First-principles data

wurtzite GaN (P63mc), Li on Ga's site next to Mn on Ga's site, charge 0, Cs symmetry, local vibrational mode: the 7th highest of 7, in a phonon gap / r2SCAN / kinetic energy distribution (KED) fraction for the Li atom in the defect 0.73 / squared amplitude of the normalised mass-weighted eigenvector on one N atom at a distance of 2.21 Å from the defect Li 0.02 / angle between the c axis and the displacement of the defect Li atom 63 degrees
bixbyite In2O3 (Ia-3), F on O's site next to Si on In's site, charge +2, C1 symmetry, local vibrational mode: the highest of 5, mainly a stretch of O-Si / r2SCAN / squared amplitude of the normalised mass-weighted eigenvector on one O atom at a distance of 1.67 Å from the defect Si 0.57 / kinetic energy distribution (KED) fraction for the Si atom in the defect 0.37 / angular deviation from ⟨111⟩ of the motion of the silicon atom in the defect 12 degrees